First-principles data

MACE-MPA-0 (machine-learned potential) run on Ta3W3Mo2 (Cmm2) (remark: without LO-TO splitting) finished: highest-frequency Γ mode without LO–TO splitting = 219 cm-1
BLYP run on Mn-Ir-Ni-Ga compound Mn2IrNi3Ga2 (P-4m2) finished: magnetic moment per atom = 1.0 μB/atom